| Compound | Space group | Method | Remark | Result |
|---|---|---|---|---|
| MgZn2Be3Te6 | C2 | DFT-HSE06 | - | p-type Fermi surface complexity factor calculated with the HSE06 hybrid functional 1.8; HSE06 hole effective mass along the lightest direction 0.46 mₑ; HSE06-calculated hole mass mh along the highest-mass direction 0.50 mₑ; HSE06 minimum direct VB1–VB2 splitting near the VBM 0.01 eV; assured Nv*K* for holes (HSE06) 1.8; assured hole density-of-states effective mass (HSE06) 0.70 mₑ |
| zinc aluminum telluride | I4̄ | DFT-HSE06 | - | p-type Fermi surface complexity factor calculated with the HSE06 hybrid functional 1.2; HSE06 hole effective mass along the lightest direction 0.65 mₑ; HSE06-calculated hole mass mh along the highest-mass direction 0.65 mₑ; HSE06 minimum direct VB1–VB2 splitting near the VBM 0.03 eV; assured Nv*K* for holes (HSE06) 1.2; assured hole density-of-states effective mass (HSE06) 0.72 mₑ |
| In7Te10 | R32 | DFT-HSE06 | - | p-type Fermi surface complexity factor calculated with the HSE06 hybrid functional 0.9; HSE06 hole effective mass along the lightest direction 1.12 mₑ; HSE06-calculated hole mass mh along the highest-mass direction 2.76 mₑ; HSE06 minimum direct VB1–VB2 splitting near the VBM 0.03 eV; assured Nv*K* for holes (HSE06) 0.9; assured hole density-of-states effective mass (HSE06) 1.72 mₑ |
| TmAuS2 | R-3m | DFT-HSE06 | without spin-orbit coupling | p-type Fermi surface complexity factor calculated with the HSE06 hybrid functional 2.0; HSE06 hole effective mass along the lightest direction 0.41 mₑ; HSE06-calculated hole mass mh along the highest-mass direction 0.68 mₑ; HSE06 minimum direct VB1–VB2 splitting near the VBM 0.00 eV; assured Nv*K* for holes (HSE06) 2.0; assured hole density-of-states effective mass (HSE06) 0.89 mₑ |
| SrHfN₂ | P4/nmm | DFT-HSE06 | - | p-type Fermi surface complexity factor calculated with the HSE06 hybrid functional 1.8; HSE06 hole effective mass along the lightest direction 0.48 mₑ; HSE06-calculated hole mass mh along the highest-mass direction 9.89 mₑ; HSE06 minimum direct VB1–VB2 splitting near the VBM 0.17 eV; assured Nv*K* for holes (HSE06) 1.8; assured hole density-of-states effective mass (HSE06) 1.05 mₑ |
| Al₃AsS₃ | Pmn2₁ | DFT-HSE06 | - | p-type Fermi surface complexity factor calculated with the HSE06 hybrid functional 4.3; HSE06 hole effective mass along the lightest direction 0.16 mₑ; HSE06 minimum direct VB1–VB2 splitting near the VBM 0.33 eV; assured Nv*K* for holes (HSE06) 4.3; assured hole density-of-states effective mass (HSE06) 1.12 mₑ |
| SrAl2Te4 | I422 | DFT-HSE06 | - | p-type Fermi surface complexity factor calculated with the HSE06 hybrid functional 1.5; HSE06 hole effective mass along the lightest direction 0.25 mₑ; HSE06-calculated hole mass mh along the highest-mass direction 1.24 mₑ; HSE06 minimum direct VB1–VB2 splitting near the VBM 0.17 eV; assured Nv*K* for holes (HSE06) 1.5; assured hole density-of-states effective mass (HSE06) 0.70 mₑ |
| Mg₂ZnBeTe₄ | Pm | DFT-HSE06 | - | p-type Fermi surface complexity factor calculated with the HSE06 hybrid functional 1.9; HSE06 hole effective mass along the lightest direction 0.31 mₑ; HSE06-calculated hole mass mh along the highest-mass direction 2.43 mₑ; HSE06 minimum direct VB1–VB2 splitting near the VBM 0.10 eV; assured Nv*K* for holes (HSE06) 1.9; assured hole density-of-states effective mass (HSE06) 0.95 mₑ |
| Al2BiAs | I-42d | DFT-HSE06 | - | p-type Fermi surface complexity factor calculated with the HSE06 hybrid functional 0.8; HSE06 hole effective mass along the lightest direction 0.31 mₑ; HSE06-calculated hole mass mh along the highest-mass direction 0.54 mₑ; HSE06 minimum direct VB1–VB2 splitting near the VBM 0.09 eV; assured Nv*K* for holes (HSE06) 0.8; assured hole density-of-states effective mass (HSE06) 0.38 mₑ |
| zinc-blende BeSe | F-43m | DFT-HSE06 | - | p-type Fermi surface complexity factor calculated with the HSE06 hybrid functional 2.1; HSE06 hole effective mass along the lightest direction 0.54 mₑ; HSE06-calculated hole mass mh along the highest-mass direction 0.54 mₑ; HSE06 minimum direct VB1–VB2 splitting near the VBM 0.00 eV; assured Nv*K* for holes (HSE06) 2.1; assured hole density-of-states effective mass (HSE06) 0.90 mₑ |
| ZnBe3Se4 | Cm | DFT-HSE06 | - | p-type Fermi surface complexity factor calculated with the HSE06 hybrid functional 1.2; HSE06 hole effective mass along the lightest direction 0.27 mₑ; HSE06-calculated hole mass mh along the highest-mass direction 1.62 mₑ; HSE06 minimum direct VB1–VB2 splitting near the VBM 0.05 eV; assured Nv*K* for holes (HSE06) 1.2; assured hole density-of-states effective mass (HSE06) 0.57 mₑ |
| Be₄ZrN₄ | C2/c | DFT-HSE06 | - | p-type Fermi surface complexity factor calculated with the HSE06 hybrid functional 1.2; HSE06 hole effective mass along the lightest direction 0.47 mₑ; HSE06-calculated hole mass mh along the highest-mass direction 2.04 mₑ; HSE06 minimum direct VB1–VB2 splitting near the VBM 0.15 eV; assured Nv*K* for holes (HSE06) 1.2; assured hole density-of-states effective mass (HSE06) 0.97 mₑ |
| Ag₂HgGeSe₃S | Cm | DFT-HSE06 | - | p-type Fermi surface complexity factor calculated with the HSE06 hybrid functional 1.2; HSE06 hole effective mass along the lightest direction 0.28 mₑ; HSE06-calculated hole mass mh along the highest-mass direction 2.51 mₑ; HSE06 minimum direct VB1–VB2 splitting near the VBM 0.05 eV; assured Nv*K* for holes (HSE06) 1.2; assured hole density-of-states effective mass (HSE06) 0.63 mₑ |
| chalcopyrite magnesium silicon arsenide | I4̄2d | DFT-HSE06 | - | p-type Fermi surface complexity factor calculated with the HSE06 hybrid functional 0.9; HSE06 hole effective mass along the lightest direction 0.25 mₑ; HSE06-calculated hole mass mh along the highest-mass direction 0.53 mₑ; HSE06 minimum direct VB1–VB2 splitting near the VBM 0.20 eV; assured Nv*K* for holes (HSE06) 0.9; assured hole density-of-states effective mass (HSE06) 0.36 mₑ |
| SrMg2As2 | P63/mmc | DFT-HSE06 | - | p-type Fermi surface complexity factor calculated with the HSE06 hybrid functional 9.7; HSE06 hole effective mass along the lightest direction 0.15 mₑ; HSE06-calculated hole mass mh along the highest-mass direction 3.90 mₑ; HSE06 minimum direct VB1–VB2 splitting near the VBM 0.02 eV; assured Nv*K* for holes (HSE06) 9.7; assured hole density-of-states effective mass (HSE06) 1.88 mₑ |
| Th₂N₂Te | I4/mmm | DFT-HSE06 | - | p-type Fermi surface complexity factor calculated with the HSE06 hybrid functional 1.2; HSE06 hole effective mass along the lightest direction 0.27 mₑ; HSE06-calculated hole mass mh along the highest-mass direction 1.18 mₑ; HSE06 minimum direct VB1–VB2 splitting near the VBM 0.42 eV; assured Nv*K* for holes (HSE06) 1.2; assured hole density-of-states effective mass (HSE06) 0.41 mₑ |